At the ωB97M-V/SMD//B3LYP-D4 level, the second transition state in the aqueous cleavage of the Si-N bond of Si(OH)3-NHSiH3 (a cluster model of silicon nitride) by H3PO4 (1 further explicit water, etchant at 1 mol/L, associative path; at this point: Si-N breaks) shows a Wiberg bond index of the Si–N bond to the leaving group of 0.18, an IAO partial charge of the central Si of 1.91 e and an IAO-derived partial atomic charge on the N being displaced of -0.99 e.

At the ωB97M-V/SMD//B3LYP-D4 level, the first transition state in the aqueous cleavage of the Si-N bond of Si(NHSiH3)2(NH2)-NHSiH3 (a cluster model of silicon nitride) by two HF (3 further explicit waters, etchant at 1 mol/L, its parts already together, associative path; at this point: Si-F forms and H transfer) shows a Wiberg bond index of the Si–N bond to the leaving group of 0.81, an IAO partial charge of the central Si of 1.75 e, an IAO-derived partial atomic charge on the N being displaced of -1.18 e and a Si-F Wiberg bond order (forming bond) of 0.16.

According to ωB97M-V/SMD//B3LYP-D4, the reaction intermediate for aqueous-phase cleavage of Si-N in SiF3-NHSi(CH3)3 by HF together with H3O⁺, as a cluster model of SiCN (3 further explicit waters, etchant at 1 mol/L, its parts already together, associative path; at this point: adduct) has a Wiberg bond index of the Si–N bond to the leaving group of 0.51, an IAO partial charge of the central Si of 2.06 e and an IAO-derived partial atomic charge on the N being displaced of -0.94 e.

At the ωB97M-V/SMD//B3LYP-D4 level, the fourth first-order saddle point for rupture of the Si-N bond of the SiF3-N(SiH3)2 cluster (a model of silicon nitride) by HF in aqueous solution (6 further explicit waters, etchant at 1 mol/L, associative path; at this point: H transfer) shows a Wiberg bond index of the Si–N bond to the leaving group of 0.39, an IAO partial charge of the central Si of 1.95 e and an IAO-derived partial atomic charge on the N being displaced of -1.10 e.

At the ωB97M-V/SMD//B3LYP-D4 level, the fifth transition state in the aqueous cleavage of the Si-N bond of Si(NH2)F2-N(SiH3)2 (a cluster model of silicon nitride) by water (helped by NH3) (3 further explicit waters, etchant at 1 mol/L, associative path; at this point: H transfer) shows a Wiberg bond index of the Si–N bond to the leaving group of 0.59, an IAO partial charge of the central Si of 1.84 e and an IAO-derived partial atomic charge on the N being displaced of -1.32 e.

At the ωB97M-V/SMD//B3LYP-D4 level, the first transition state in the aqueous cleavage of the Si-N bond of Si(CH3)(OH)2-NHSiH3 (a cluster model of SiCN) by F⁻ with NH4⁺ (3 further explicit waters, etchant at 1 mol/L, its parts already together, associative path; at this point: Si-F forms) shows a Wiberg bond index of the Si–N bond to the leaving group of 0.79, an IAO partial charge of the central Si of 1.77 e, an IAO-derived partial atomic charge on the N being displaced of -1.18 e and a Si-F Wiberg bond order (forming bond) of 0.15.

At the ωB97M-V/SMD//B3LYP-D4 level, the fourth transition state in the aqueous cleavage of the Si-N bond of Si(OSiH3)(NH2)2-NHSiH3 (a cluster model of silicon oxynitride) by HF with HCl (3 further explicit waters, etchant at 1 mol/L, its parts already together, associative path; at this point: Si-N breaks) shows a Wiberg bond index of the Si–N bond to the leaving group of 0.07, an IAO partial charge of the central Si of 1.88 e and an IAO-derived partial atomic charge on the N being displaced of -1.01 e.

According to ωB97M-V/SMD//B3LYP-D4, the first intermediate in the aqueous cleavage of the Si-N bond of SiF2-NH in the ring SiF2NH(SiH2NH)3 (a cluster model of silicon nitride) by water (helped by H3PO4) (3 further explicit waters, etchant at 1 mol/L, associative path; at this point: adduct) has a Wiberg bond index of the Si–N bond to the leaving group of 0.76, an IAO partial charge of the central Si of 1.87 e, an IAO-derived partial atomic charge on the N being displaced of -1.19 e and a Si–O Wiberg index for the newly created bond of 0.45.

According to ωB97M-V/SMD//B3LYP-D4, the first intermediate in the aqueous cleavage of the Si-N bond of Si(NHSiH3)2(NH2)-NH2 (a cluster model of silicon nitride) by F⁻ with NH4⁺ (3 further explicit waters, etchant at 1 mol/L, its parts already together, associative path; at this point: adduct) has a Wiberg bond index of the Si–N bond to the leaving group of 0.73, an IAO partial charge of the central Si of 1.75 e, an IAO-derived partial atomic charge on the N being displaced of -1.00 e and a Si–F Wiberg index for the newly created bond of 0.44.

According to ωB97M-V/SMD//B3LYP-D4, the fifth transition state in the aqueous cleavage of the Si-N bond of Si(NH2)F2-N(SiH3)2 (a cluster model of silicon nitride) by F⁻ with NH4⁺ (3 further explicit waters, etchant at 1 mol/L, its parts already together, associative path; at this point: Si-N breaks) has a Wiberg bond index of the Si–N bond to the leaving group of 0.12, an IAO partial charge of the central Si of 1.97 e and an IAO-derived partial atomic charge on the N being displaced of -1.15 e.

At the ωB97M-V/SMD//B3LYP-D4 level, the third intermediate in the aqueous cleavage of the Si-N bond of Si(SiH3)2(NH2)-NHSiH3 (a cluster model of silicon-rich nitride) by HF2⁻ (3 further explicit waters, etchant at 1 mol/L, associative path; at this point: adduct) shows a Wiberg bond index of the Si–N bond to the leaving group of 0.43, an IAO partial charge of the central Si of 1.21 e and an IAO-derived partial atomic charge on the N being displaced of -0.95 e.

According to ωB97M-V/SMD//B3LYP-D4, the first transition state (TS1) for aqueous Si-N scission in the SiCN model cluster SiF3-N(CH3)SiH3 by HF in the presence of H3O⁺ (3 further explicit waters, etchant at 1 mol/L, its parts already together, associative path; at this point: Si-F forms and H transfer) has a Wiberg bond index of the Si–N bond to the leaving group of 0.82, an IAO partial charge of the central Si of 2.02 e, an IAO-derived partial atomic charge on the N being displaced of -1.04 e and a Si-F Wiberg bond order (forming bond) of 0.16.

At the ωB97M-V/SMD//B3LYP-D4 level, transition state 2 of the Si(NHSiH3)(NH2)2-NH2 + H2PO4⁻ reaction in water (Si-N cleavage, silicon nitride cluster model) (3 further explicit waters, etchant at 1 mol/L, associative path; at this point: Si-N breaks) shows a Wiberg bond index of the Si–N bond to the leaving group of 0.14, an IAO partial charge of the central Si of 1.76 e and an IAO-derived partial atomic charge on the N being displaced of -0.84 e.